DFT results

r2SCAN+rVV10 gives the reaction Zn-O + H2 → Zn-H + H-O of one molecule with one Zn-O bond in amorphous InGaZnO4 (at one 2.06 Å bond picked as typical, with the attacked Zn bonded to 5 O, and the leaving O to 2 Zn and 2 In at angles of 84°, 115° and 138° to the bond) (remark: a learned potential made the glass; other bonds change too; reducing the cations instead may be far more favourable) a ZPE correction to the reaction energy (from the gas-phase molecule and pristine glass) of 0.25 eV.
PBEsol predicts that the band of the antisymmetric Hf-O stretch of OH bonded to two Hf (the lower in wavenumber of 2 such; one mode per cell) at the reacting site before the step O-HfCl3* + H2O → O-HfCl2(OH)* + HCl (earlier: HfCl4 binds at O-H and loses Cl as HCl) on amorphous HfO2 with a surface OH density of 6.7 nm⁻² (1.2 nm² supercell) (remark: such values missed their lab check in r2SCAN+rVV10; one small patch, and a learned potential made the glass) has a harmonic frequency ω of 514 cm^-1.